Computed values

1. TiPt₅Si (No. 123): DFT-r2SCAN energy of formation -0.90 eV per atom
2. Au₇Al₅ (No. 12): DFT-r2SCAN energy of formation -0.31 eV per atom